With rev-vdW-DF2//r²SCAN+rVV10, we obtain for the reaction [C6H5O]* + MoO2Cl2 → Cl* + [C6H5O]MoO2Cl at a full inhibitor layer of phenol (bound by phenol + OH* → C6H5O* + H2O; 3.6 per nm²), less one molecule per cell, on amorphous Al2O3 with 7.2×10¹⁴ OH/cm² (A = 1.11 nm² per cell) (remark: not checked against measurements; one patch of a glass that a learned potential made; the slab has a lower form; the top may be a constrained point on the way into the layer) a ΔE_TS (vs. separated reactants) of 0.07 eV.
With RPBE//rev-vdW-DF2, we obtain for SiH2Cl2* ⟶ SiHCl2* + H* at the Si-terminated (011) facet of RhSi (MnP structure type, lattice constants b < a < c) (remark: not checked against measurements) a reaction energy at infinite separation of the adsorbed species of -1.03 eV.